DFT results

Q: What does HSE06 + transition-state theory with a kT/h prefactor give for a Ge dangling bond back-bonded to three Ge atoms near the GeO<sub>2</sub>/Ge(001) interface (0.9 Å into the Ge from interface 1, total charge 0, reaction: Ge-H + NH3 → Ge-NH2 + H2) (remark: one path at one site in one model; a route with other bond changes is lower; an end point may not be fully relaxed; not checked against measurements)?
A: The base-10 logarithm of the zero-point-corrected forward rate in s⁻¹ at 125 °C is -8.3, the base-10 logarithm of the zero-point-corrected forward rate in s⁻¹ at 400 °C is 0.6, the log10 of the reverse-reaction rate per second with zero-point vibrational energy correction, 125 °C is -7.8 and the log10 of the reverse-reaction rate per second with zero-point vibrational energy correction, 400 °C is 0.9.

Q: What does r2SCAN+rVV10 give for the removal of one surface atom as TaO2(g) on initially bare cubic TaN(100) after substitution of 5.2 N per nm², each by 2 O (0.77 nm² supercell) (remark: not checked against measurements; a rebuilt layer, which a real surface needn't reach; an upper bound; r2SCAN+rVV10's magnetism here may be an artefact; the slab may be too thin; the starting surface has a lower form)?
A: The removal energy at the easiest site found, with any ligands taken from the surface is 9.86 eV.

Q: What does r²SCAN give for Be on Ga's site next to Ga on As's site in zinc-blende GaAs [F-43m] (charge -1) (remark: such values missed their lab check, which had only other elements; one k-point can split like atoms by about 0.3 eV)?
A: The initial-state chemical shift of the gallium 2p binding energy for one atom 1.6 Å from the centre of the defect, referenced to the perfect lattice is -1.02 eV, the initial-state chemical shift of the Ga 2p binding energy with respect to the defect-free host, averaged over 3 atoms located 3.1 Å from the center of the defect is -0.84 eV, the initial-state chemical shift of the Ga 2p binding energy with respect to the defect-free host, averaged over 2 atoms located 4.1 Å from the center of the defect is -0.19 eV and the initial-state chemical shift of the Ga 2p binding energy with respect to the defect-free host, averaged over 3 atoms located 4.9 Å from the center of the defect is -0.10 eV.

Task: estimate the RPBE//rev-vdW-DF2 result for CCHCHCHC* → CHCHCHC* + C* on N/Ir(111) (N precoverage = 3.9 nm⁻²) (supercell area of 1.03 nm²) (remark: the barrier may be too high, as the path starts above the reactants' lowest state; the saddle has no imaginary mode on a rigid slab; the layer rearranges into a higher form than its reference, and a lower one may exist).
Answer: activation energy from the adsorbed reactant 1.90 eV, E<sub>a</sub>,rev (from separately adsorbed products) 0.46 eV and TS energy shift, covered minus clean surface, gas-referenced 0.94 eV

Q: What does GGA-PBEsol give for the band of the Si-N stretch of NH2 bonded to Si (mixed with the motion of the slab's own bonds; 9 modes per cell) on β-phase Si<sub>3</sub>N<sub>4</sub> (0001) surface with areal densities of 6.0 NH<sub>2</sub>/nm² and 6.0 NH/nm² (1.5 nm² surface cell) (remark: not checked against measurements; rough, from few k-points)?
A: The infrared band strength per cell, summed over the two in-plane axes is 400 km/mol.

Task: estimate the RPBE on r2SCAN geometries result for Ti diffusion via vacancies in ScAl [Pm-3m] (replacing scandium, with a scandium-site vacancy as its partner) (remark: not checked against measurements).
Answer: solute–vacancy binding energy (positive = attractive) 0.13 eV

Task: estimate the r2SCAN+rVV10 result for the etch step (*CH2)SiF(CH3)2 + H2O(g) → *CH3 + SiF(CH3)2(OH)(g) (H2O breaking the last Si-C back bond) on α-cristobalite SiO2(101) with 4.9 single silanols per nm² (1.63 nm² cell).
Answer: vacuum-referenced energy of the slab's highest occupied state after reaction and desorption of any volatile product -7.97 eV, vacuum-referenced energy of the slab's lowest unoccupied state after reaction and desorption of any volatile product -1.39 eV and change in outward dipole moment per cell after the reaction step and removal of any gaseous product, relative to the surface before the step -0.18 e Å

Q: What does r²SCAN give for a suspended (112)-oriented film, 2.35 nm in thickness, of Al<sub>3</sub>Hf [I4/mmm] (Al3Ti-type (D0₂₂), slab of 10 atomic layers)?
A: The density of states at the Fermi level is 0.378 states/(eV atom).

Task: estimate the RPBE//r2SCAN+rVV10 result for the removal of one surface atom as Nb(g) on O-covered Nb(110) at a coverage of 26.1 O atoms/nm², starting from the clean surface (0.92 nm² supercell) (remark: not checked against measurements; a rebuilt layer, which a real surface needn't reach; an upper bound).
Answer: removal energy at the easiest site found, with any ligands taken from the surface 7.83 eV

Q: What does RPBE on r2SCAN geometries give for Nb migration by the vacancy mechanism in Ta2C [P-3m1] (on Ta's site, paired with a vacancy of Ta) (remark: the same calculation in r2SCAN missed its lab check)?
A: The activation energy of diffusion at a fixed vacancy concentration is 3.01 eV.

Q: What does HSE06 + one-dimensional multiphonon theory give for a defect pair of a substitutional Ta impurity at the Hf site and a substitutional N impurity at the O site in monoclinic hafnium oxide (3-coordinate O site, mean O–Hf bond length 2.08 Å, spin-only moments 1 μB (charge +3) and 0 μB (charge +2), charge +3 in a higher-lying local minimum) (remark: one charge is never the lowest (negative U); the pair isn't bound at some charges; the host also self-traps holes; the repulsion is overstated; such values missed their lab check badly, and real capture can be far faster)?
A: The direct multiphonon hole capture cross-section at 300 K, charge state +2 is 4e-20 cm², the direct multiphonon hole capture cross-section at 150 K, charge state +2 is 1.2e-21 cm², the direct multiphonon hole capture cross-section at 450 K, charge state +2 is 1.8e-19 cm², the direct multiphonon rate coefficient for hole capture at T = 300 K into the defect with initial charge q = +2 is 2.6e-13 cm³/s and the E<sub>a</sub> of the hole-capture cross-section σ<sub>p</sub>(T) around 300 K (initial charge state q = +2) is 0.11 eV.

Task: estimate the HSE result for an O vacancy near the interface of monoclinic HfO2(001) on amorphous SiO2 (0.6 Å into the amorphous SiO2 from interface 2, total charge +1, reaction: H in the O vacancy → the vacancy + H on a nearby anion) (remark: one path at one site in one model; the products have a lower arrangement; not checked against measurements).
Answer: reverse barrier 0.04 eV and reaction energy 2.52 eV

Q: What does LAK ΔSCF on r2SCAN geometries give for the metal atom (of those within 4 Å) whose 1s level changes most at an O vacancy (charge +2) in amorphous indium gallium zinc oxide with an atomic ratio of In:Ga:Zn = 1:3:6 (remark: not checked against measurements; a learned potential made the glass; without the cell's charged background, about 0.2 eV higher per unit of positive charge; most sites include a lasting rearrangement of the glass)?
A: The average Ga 2p binding energy shift for 7 sites occupied by Ga, with respect to the Ga average in the defect-free film is 0.42 eV, the Ga 2p BE shift vs. the defect-free film's Ga mean (lowest of 7 Ga sites) is -0.20 eV, the XPS binding-energy shift of Ga 2p from the gallium average in the defect-free film (highest value among 7 sites where the probed atom is Ga) is 0.76 eV, the average In 3d binding energy shift for 6 sites occupied by In, with respect to the In average in the defect-free film is 0.48 eV, the In 3d BE shift vs. the defect-free film's In mean (lowest of 6 In sites) is 0.12 eV and the XPS binding-energy shift of In 3d from the indium average in the defect-free film (highest value among 6 sites where the probed atom is In) is 0.69 eV.

Task: estimate the rev-vdW-DF2 result for adsorbed CH<sub>2</sub>CHCH<sub>2</sub> on IrAl(110) (mixed Al/Ir termination, Al(CH<sub>3</sub>) precoverage 5.9 nm⁻²) (supercell area of 1.02 nm²) (remark: this method missed its lab check on clean surfaces).
Answer: formation energy w.r.t. CH<sub>4</sub>(g) + H<sub>2</sub>(g) 4.22 eV

Task: estimate the r²SCAN result for non-polar orthorhombic (Pbcn) HfO2 with uncompensated vacancies on 3.12% of the O sites (clamped to the polar phase's (001) plane at -2% biaxial strain, in its own lowest orientation, Hf32O62 cell) (remark: not checked against measurements).
Answer: energy relative to the polar orthorhombic Pca2_1 film 14.3 meV per formula unit

Task: estimate the PBE0-D3(BJ)//ωB97X-D3(BJ) result for the gas-phase dissociative ionization e⁻ + BMe2(SiMe3) → BMe(SiMe3)⁺ + CH3 + 2 e⁻ (remark: not checked against measurements).
Answer: reaction threshold energy from thermochemistry at 0 K 10.15 eV

Q: What does r²SCAN give for a defect pair of the B vacancy and a substitutional C impurity at the As site in cubic boron arsenide [F-43m] (charge 0, C3v symmetry, local vibrational mode: the highest of 5, 2-fold degenerate) (remark: a nearby empty level may soften the modes too much; another spin is lower in r2SCAN)?
A: The harmonic isotopic shift Δν relative to ¹²C on ¹³C labeling of the defect's C atom is -20.3 1/cm.

Task: estimate the r2SCAN+rVV10//rev-vdW-DF2 result for the surface reaction RuF₅* → RuF₄* + F* on CsCl-type RuSi (110), Ru/Si-terminated, carrying 4.1 I per nm² beforehand (supercell area of 0.97 nm²) (remark: the same calculation in rev-vdW-DF2 missed its lab check on clean surfaces' barriers; the surface itself rearranges; an adsorbed state may be short-lived; it may split as it lands; the layer rearranges into a higher form than its reference, and a lower one may exist; no saddle, as the path falls straight to the products).
Answer: peak energy of the proposed reaction pathway with respect to the adsorbed reactant 0.09 eV

Q: What does HSE06 (partly with r2SCAN force constants) + T-matrix give for interstitial Al in cubic boron nitride (charge state +1) (remark: not checked against measurements; the defect's scattering is probably a little low; a charged defect's resonance can depend on the cell's size; from a small supercell, whose images affect the defect strongly)?
A: The lowest phonon scattering resonance frequency (sharp or broad) from phase-shift analysis is 5.9 THz.

Q: What does HSE06 ΔSCF on r2SCAN+rVV10 geometries give for a surface Zn atom (bonded to 5 O; 1.1 Å below the adsorbate-free surface's top heavy atom) beside intact adsorbed N2H4 on hydroxylated wurtzite ZnO(0001) (5.6 bridging OH/nm²) (adsorbed at an areal density of 0.92/nm²) (remark: the slab has an unscreened polarization field; the slab's own field lowers the top's lines by roughly 0.2 eV against the substrate's; its calibration, in a metal, may not carry over; a bond of the surface opens)?
A: The Zn 2p3/2 core-level binding energy (CLBE, from the surface's pre-adsorption vacuum level, aligned to one measured peak) is 1024.24 eV.

Q: What does harmonic transition-state theory on RPBE//rev-vdW-DF2 give for Si<sub>3</sub>H<sub>8</sub>* → SiH<sub>3</sub>SiH<sub>2</sub>SiH<sub>2</sub>* + H* on Co/Si-terminated CoSi(100) with 1.9 EtCp/nm² preadsorbed (supercell area of 1.56 nm²) (remark: the barrier may be too low, as DFT didn't follow the whole path)?
A: The log10 k<sub>b</sub> (s⁻¹ per site, unit coverages) at 300 °C is 8.1 and the common logarithm of the reaction probability per surface collision from the gas phase at 300 °C, layer blocking not included is 0.0.

Task: estimate the GGA-PBEsol result for grain boundary diffusion of Sn in bcc Mo along the Σ3(112)[1-10] symmetric tilt boundary (remark: the same calculation in r2SCAN missed its lab check).
Answer: ΔE<sub>seg</sub> (reference: most stable solute site in bulk Mo, negative = segregation favored) -0.24 eV

Task: estimate the HSE result for a Ga dangling bond (backed by three N) with added SH near the interface of Al2SiO5 on GaN(0001) (d = 0.8 Å into GaN, interface 1: Ga-polar GaN(0001)/Al<sub>2</sub>SiO<sub>5</sub>) (remark: one site in one model; the site was built around H, so may be tight; a lower structure may be missing; the passivant also bonds to other atoms; includes a wider rearrangement of the stack; its depth differs with its charge; not checked against measurements).
Answer: passivation reaction energy (negative if exothermic) exchanging atoms with orthorhombic S8 and H2 molecules (Fermi level at mid-gap of GaN) 1.17 eV and passivation energy using H<sub>2</sub>S, liberating 1/2 H<sub>2</sub>, negative when exothermic, with E<sub>F</sub> at gap centre of GaN 1.60 eV

Q: What does r²SCAN give for a substitutional As impurity at the Zr site in monoclinic zirconia [P2<sub>1</sub>/c] (total magnetic moment 0 μB for q = +1 and 1 μB for q = 0) (remark: one charge is never the lowest (negative U); such values missed their lab check)?
A: The energy released on relaxing charge state +1 from the equilibrium geometry of charge state 0 to its own is 1.77 eV, the mean number of phonons emitted (Huang–Rhys factor) on relaxing in charge state +1 from the charge 0 geometry is 42, the effective phonon energy at charge +1, +1/0 configuration coordinate is 39 meV, the energy released on relaxing charge state 0 from the equilibrium geometry of charge state +1 to its own is 1.87 eV, the mean number of phonons emitted (Huang–Rhys factor) on relaxing in charge state 0 from the charge +1 geometry is 62 and the effective phonon energy at charge 0, +1/0 configuration coordinate is 27 meV.